First-principles data

[DFT (r2SCAN)] Ag2SbTe (space group Amm2): silver 4d occupation number per atom = 9.8, barycentre of the filled part of the Ag 4d band referenced to the Fermi energy = -4.77 eV, antimony 5s occupation number per atom = 1.8, barycentre of the filled part of the Sb 5s band referenced to the Fermi energy = -9.06 eV, antimony 5p occupation number per atom = 3.4, barycentre of the filled part of the Sb 5p band referenced to the Fermi energy = -3.00 eV
[DFT (r2SCAN)] CaNiIr2Al4 (space group R-3m): nickel 3d occupation number per atom = 8.9, barycentre of the filled part of the Ni 3d band referenced to the Fermi energy = -2.58 eV, iridium 5d occupation number per atom = 8.3, barycentre of the filled part of the Ir 5d band referenced to the Fermi energy = -3.34 eV, aluminum 3p occupation number per atom = 2.3, barycentre of the filled part of the Al 3p band referenced to the Fermi energy = -3.98 eV